Calculated properties

compound & case & functional & remark & minimum internuclear distance at a collision energy of 10 eV [Å] \\
\hline
ruthenium–lead neutral-atom pair in isolation & lowest electronic state found, head-on collision, vs. center-of-mass energy & scalar-relativistic CCSD(T) & not checked against measurements; lacks spin-orbit coupling, which matters here; a point of its curve is missing & 1.753 \\